Q: What does r2SCAN+rVV10 give for a (110)-oriented surface of chalcopyrite magnesium silicon phosphide [I4̄2d]?
A: The surface energy is 1.02 J/m2.

Q: What does r2SCAN give for a (100)-oriented surface of thallium bismuth selenide (TlBiSe₂) [Fd3̄m]?
A: The surface energy is 0.19 J/m2.

Task: estimate the r2SCAN+rVV10 result for the (112) surface of PF3 [Pnma].
Answer: surface energy 0.08 J/m2

Task: estimate the r2SCAN result for a (110)-oriented surface of cubic K₂Cd₂(SO₄)₃.
Answer: surface energy 0.52 J/m2

Q: What does r2SCAN give for a (331)-oriented surface of Ca1 Mg1 Pd2 [Fm3̄m]?
A: The surface energy is 0.94 J/m2.

Task: estimate the r2SCAN result for a (103)-oriented surface of Ru1 Ta3 [P4/mmm].
Answer: surface energy 2.91 J/m2

Task: estimate the r2SCAN result for a (11̄0)-oriented surface of Br3 F13 Sr2 [P1̄].
Answer: surface energy 0.13 J/m2

Task: estimate the r2SCAN+rVV10 result for a (111̄)-oriented surface of Ge1 Mg1 Rb2 Te4 [C2/c].
Answer: surface energy 0.27 J/m2